First-principles data

1. otherwise hydrogen-terminated Ge(001) 2x1 surface, reaction Br* + H* → HBr(g) (recombinative desorption) at facing atoms of two dimer rows (Ge-Br and Ge-H), slab model with a 2.56 nm² lateral cell: r2SCAN+rVV10 (remark: not checked against measurements; its electronic state is in doubt) ΔE_rxn (separated products) 2.58 eV, ΔE_rxn (adsorbed products, before desorption) 2.26 eV, desorption energy of the gaseous product 0.31 eV
2. hydrogen-passivated Si0.5Ge0.5(100)-2×1 surface with a single H bonded to every dimer atom, etch step H(g) → H (on the site's neighbour Si), with the surface's Ge-Si parted (the first reaction of H• near the Si-Si back bond of (*GeH)(*Si)2SiH), near the site: one Si that starts bonded to Si at 2.35, Ge at 2.38, Ge at 2.40 and Ge at 2.41 Å, 1.22 nm² cell: RPBE//r2SCAN+rVV10 (remark: not checked against measurements; one random arrangement of the alloy) energy of reaction (infinitely separated reactants to product) -1.13 eV
3. the reaction Al(CH3CH(CH2)CH3)(dmap)* → Al(dmap)* + CH3CH(CH2)CH3* on Al-terminated NiAl(100), dmap: 1-dimethylamino-2-propoxide: r2SCAN+rVV10//rev-vdW-DF2 (remark: this method puts whole depositions too far uphill) ΔE_rxn (species adsorbed separately) -0.29 eV
4. surface reaction CH2CN_ads → CHCN_ads + H_ads on RuAl(110), Al/Ru termination: r2SCAN+rVV10//rev-vdW-DF2 (remark: not checked against measurements; the slab's lower magnetic state isn't used) ΔE_rxn (species adsorbed separately) 0.13 eV
5. clean GaN(10-10), reaction Mg(C5H5)2(g) → MgC5H5* + C5H5* (dissociative adsorption; MgC5H5 goes to the N atom and C5H5 to the Ga atom) at two top atoms that face each other across a trough (bare Ga and bare N), 1.32 nm² cell: rev-vdW-DF2//r2SCAN+rVV10 (remark: not checked against measurements) E_rxn (product vs. separated reactants) -2.23 eV
6. elementary step OH* + * → H* + O* on Rh(111) with 9.9 O/nm² pre-adsorbed, slab area 1.01 × 10⁻¹⁴ cm² per cell: rev-vdW-DF2 (remark: not checked against measurements; the layer rearranges into a higher form than its reference, and a lower one may exist; the search may have missed a lower arrangement of the layer) ΔE_rxn (species adsorbed separately) 0.52 eV
7. loss of one H atom from adsorbed BH3 to the Ru(0001) surface, leaving BH2* and H*, at a fluorine precoverage of 11.8 atoms per nm², slab area 1.02 × 10⁻¹⁴ cm² per cell: optB88-vdW//rev-vdW-DF2 (remark: not checked against measurements) ΔE_rxn (species adsorbed separately) 0.27 eV
8. breakdown of CCC already adsorbed on Co/Si-terminated CoSi2(110) into C2* and adsorbed C: r2SCAN+rVV10//rev-vdW-DF2 (remark: not checked against measurements) ΔE_rxn (species adsorbed separately) 0.35 eV
9. surface step Zr(CH3)I3* + H* → ZrI3* + CH4* on the Al-terminated (110) surface of D0_23 ZrAl3: optB88-vdW//rev-vdW-DF2 (remark: this method puts whole depositions too far uphill) ΔE_rxn (species adsorbed separately) 0.16 eV
10. SiH2Cl2* → SiH2Cl* + Cl* step on Si-terminated t-WSi2(112) at a CH3 precoverage of 4.8 nm⁻², slab area 1.24 × 10⁻¹⁴ cm² per cell: optB88-vdW//rev-vdW-DF2 (remark: not checked against measurements; the surface itself rearranges; the layer rearranges into a higher form than its reference, and a lower one may exist) ΔE_rxn (species adsorbed separately) 0.36 eV
11. loss of CH3 from adsorbed Al(CH3)3, giving Al(CH3)2* and CH3*, on Al-terminated Al3Ti(110) already carrying 3.6 N(CH3)2 per nm², slab area 1.4 × 10⁻¹⁴ cm² per cell: rev-vdW-DF2 (remark: this method puts whole depositions too far uphill; an adsorbed state may be short-lived; it may split as it lands; the layer rearranges into a higher form than its reference, and a lower one may exist) ΔE_rxn (species adsorbed separately) -0.13 eV
12. fluorinated bixbyite In2O3(111), with 3.4 F per nm², ligand transfer F* + Hacac → acac* + HF, which hands acac to a top In atom (originally bonded to 3 O and 3 F), 1.78 nm² cell: RPBE//r2SCAN+rVV10 (remark: not checked against measurements; the ligand ends on another atom) ΔE (separated reactants → separated products) 0.62 eV
13. (100)-oriented HfF4 surface, ligand transfer F* + BCl3 → Cl* + BFCl2, which hands Cl to a top Hf atom (originally bonded to 6 F; already with 2 Cl in place of as many F), periodic surface cell, 1.52 nm² in area: r2SCAN+rVV10 (remark: not checked against measurements; other bonds change too) ΔE (separated reactants → separated products) 0.20 eV, ΔE_rxn (separated reactants → adsorbed products, before desorption) -0.49 eV, product desorption energy 0.69 eV
14. reaction Si2H6* → 2 SiH3* on Ni/Si-terminated NiSi(111) precovered with 1.9 dmap per nm², 1.54 nm² cell, dmap: 1-dimethylamino-2-propoxide: RPBE//rev-vdW-DF2 (remark: not checked against measurements; an adsorbed state may be short-lived; the layer has a lower arrangement that the search missed) ΔE_rxn (species adsorbed separately) -0.95 eV
15. amorphous-phase Ta2O5, reaction Ta-O + HCl → Ta-Cl + H-O of one molecule with one Ta-O bond, breaking one 2.01 Å bond, chosen for its low saddle-point energy, between an attacked Ta with 5 O ligands and a leaving O linking 3 Ta at 100° and 141° to the bond: r2SCAN on r2SCAN+rVV10 geometries (remark: the same calculation in r2SCAN+rVV10 missed its lab check on reaction energies; a learned potential made the glass; the search is unsure in glasses with a metal; the attacked bond doesn't fully break) energy of the product minus that of the free molecule plus the empty glass 0.47 eV
16. the reaction HCO* → CO* + H* on Al/Cu-terminated θ-CuAl2(101): optB88-vdW//rev-vdW-DF2 (remark: not checked against measurements; the surface itself rearranges) ΔE_rxn (species adsorbed separately) 0.37 eV
17. the reaction H2* → 2 H* on Ir(211) precovered with 2.2 hfac per nm², 1.82 nm² cell, hfac: hexafluoroacetylacetonate: rev-vdW-DF2 (remark: not checked against measurements; it may split as it lands) ΔE_rxn (species adsorbed separately) -0.85 eV
18. surface reaction SiHF2_ads → SiHF_ads + F_ads on Ti5Si3(0001), Si/Ti termination: optB88-vdW//rev-vdW-DF2 (remark: not checked against measurements; the program warned about an electronic state) ΔE_rxn (species adsorbed separately) -0.84 eV
19. loss of one H atom from adsorbed N2H4 to the Mo(110) surface, leaving NH2NH* and H*, at a (CH3)3CN precoverage of 2.9 per nm², slab cell with a surface area of 1.75 nm²: optB88-vdW//rev-vdW-DF2 (remark: not checked against measurements) ΔE_rxn (species adsorbed separately) -1.49 eV
20. reaction Ti(CH3)Cp2* → Ti(CH3)(Cp)* + (Cp)* on Si-terminated TiSi(210) (axes b < c < a): rev-vdW-DF2 (remark: this method puts whole depositions too far uphill) ΔE_rxn (species adsorbed separately) -0.89 eV
21. dissociation of adsorbed SiH3CH3 into adsorbed SiH2CH3 and adsorbed H on the Si-terminated (011) surface of MnP-type RhSi (b < a < c setting) precovered with 20.2 Rh per nm², slab area 1.58 × 10⁻¹⁴ cm² per cell: RPBE//rev-vdW-DF2 (remark: not checked against measurements; it may split as it lands) ΔE_rxn (species adsorbed separately) -1.96 eV
22. surface reaction between Al(CH3)3* and WOF4* giving Al(CH3)3F* and WOF3* on tungsten (110): RPBE//rev-vdW-DF2 (remark: this method puts whole depositions too far uphill; a pose with a barely broken bond is lower) ΔE_rxn (species adsorbed separately) -0.75 eV
23. bare rutile-phase TiO2(110) slab, etch step *TiCl + HCl(g) → *TiCl-Cl + H (on 1 O) (HCl splitting its H-Cl bond; once the site has reacted with 1 HCl), periodic surface cell, 1.15 nm² in area: rev-vdW-DF2//r2SCAN+rVV10 (remark: not checked against measurements; other bonds change too; sensitive to the slab's thickness) product energy with respect to the separated reactants -1.10 eV
24. the reaction CH3CH2CH2C* → CH3CH2CHC* + H* on Al-terminated Ni2Al3(10-11): r2SCAN+rVV10//rev-vdW-DF2 (remark: not checked against measurements) ΔE_rxn (species adsorbed separately) 0.31 eV